First-principles data

When a (100) slab of tetragonal ScSnTe (P4/nmm) (10.1-Å-thick slab) is calculated with hybrid DFT (HSE06), the calculated band gap is 0.00 eV.
When a (110) slab of tetragonal Au5Ag4Zn (P4/mmm) (8.1-Å-thick slab) is calculated with hybrid DFT (HSE06), the calculated band gap is 0.00 eV.
We ran HISS+SOC on a (001) film of BiAlO3 (about 10 Å thick (on the ordered crystal's own axes), with La for the outermost Bi) and found that its calculated band gap is 4.36 eV.
We ran HSEsol on monoclinic In2Cu2Sn (C2/c) and found that its calculated band gap is 0.00 eV.
When the (11-20) surface of Ta2W (P-3m1) (9.1 Å film) is calculated with hybrid DFT (HSE06), the calculated band gap is 0.00 eV.
We ran mBEEF on a (010) slab of monoclinic CoPTe (P21/c) (11.5-Å-thick slab) (remark: doubtful: the gap is so narrow that the bands may be crossed or inverted) and found that its calculated band gap is 0.11 eV.
We ran hybrid DFT (HSE06) on CdAs4 (P21/c) (remark: doubtful) and found that its calculated band gap is 0.33 eV.
When orthorhombic Al4Se4TeS (Pmm2) is calculated with GW (G0W0 from r²SCAN), the calculated band gap is 3.83 eV.
We ran DFT (r2SCAN) on a (110) slab of orthorhombic Pt3Au (Pmmm) (4.6-Å-thick slab) and found that its calculated band gap is 0.00 eV.
We ran hybrid DFT (HSE06) on the (101) surface of LaNi4Si2 (I4/mcm) (12.8 Å film) and found that its calculated band gap is 0.00 eV.
When Pb2AlBiO6 (Fm-3m) is calculated with M06-SX, the calculated band gap is 2.10 eV.
When tetragonal BaSr2In (P4mm) is calculated with hybrid DFT (HSE06), the calculated band gap is 0.00 eV.
We ran DFT (PBEsol) on a (11-20) slab of trigonal HfTi3As2P2 (P3m1) (8.9-Å-thick slab) and found that its calculated band gap is 0.00 eV.
We ran HLE17 on a (0001) slab of rhombohedral La2Pd6Al (R-3m) (5.8-Å-thick slab) and found that its calculated band gap is 0.00 eV.
When cubic Pd2Si (Fm-3m) is calculated with hybrid DFT (HSE06), the calculated band gap is 0.00 eV. When Pd2Si (P-62m) is measured, the band gap is 0 eV (a metal, no gap).
When the (110) surface of YZr4Ru5 (P4/mmm) (9.2 Å film) is calculated with hybrid DFT (HSE06), the calculated band gap is 0.00 eV.
When a (10-10)-oriented film of Y3NiIn5 (thickness ≈ 13 Å, indices referred to the ordered cell, Ga substituted for the outermost In) is calculated with HISS, the calculated band gap is 0.00 eV.
We ran PBEsol+DMFT on monoclinic Zr3Cr2N5 (C2/m) and found that its calculated band gap is 0.00 eV.
When orthorhombic Pd3Ge (Pnma) is calculated with HISS, the calculated band gap is 0.00 eV.
When a (110)-oriented film of La2Ti2O7 (~12 Å thick, indexed on the ordered crystal's axes) is calculated with HISS, the calculated band gap is 6.18 eV.
When BaLaNiRuO6 (I-4) is calculated with hybrid DFT (HSE06), the calculated band gap is 2.22 eV.
When the (11-20) surface of AlB3As4 (R3m) (5.2 Å film) is calculated with DFT (r2SCAN), the calculated band gap is 0.00 eV.
When the (10-10) surface of Ni2AuIn (P6mm) (5.8 Å film) is calculated with hybrid DFT (HSE06), the calculated band gap is 0.00 eV.
We ran hybrid DFT (HSE06) on a (11-20)-oriented film of CaLaPd4Ga2 (t ≈ 9 Å, outermost Ca atoms replaced with Mg) and found that its calculated band gap is 0.00 eV.
When the (001) surface of SbAlTe3 (P-1) (21.5 Å film) is calculated with DFT (PBEsol), the calculated band gap is 0.00 eV.
We ran hybrid DFT (HSE06) on a (110) slab of cubic ScMnRh2 (Fm-3m) (4.4-Å-thick slab) and found that its calculated band gap is 0.00 eV.
We ran LDA+SOC on monoclinic In2AlGaSe3Te (Pm) and found that its calculated band gap is 0.42 eV.
We ran TM on a (0001) slab of C40 TiSi2 (P6222) (6.5-Å-thick slab) and found that its calculated band gap is 0.00 eV. Experimentally, bulk TiSi2 (face-centred orthorhombic, Fddd) has a band gap of 0 eV (a metal, no gap).
We ran DFT (r2SCAN) on a (10-11) slab of trigonal CaZn2Bi2 (P-3m1) (3.5-Å-thick slab) and found that its calculated band gap is 0.69 eV.
When a (100)-oriented film of Ba2MgF6 (thickness ≈ 8 Å, indices referred to the ordered cell, Br substituted for the outermost F) is calculated with hybrid DFT (HSE06), the calculated band gap is 5.49 eV.
When a (101)-oriented film of Mg4GaSn (~11 Å thick ({111} of the parent cubic lattice), outermost Mg replaced by Cd) is calculated with hybrid DFT (HSE06), the calculated band gap is 0.00 eV.
When a (110) slab of rock-salt ScSe (Fm-3m) (9.5-Å-thick slab) is calculated with r²SCAN+D3(BJ), the calculated band gap is 0.00 eV.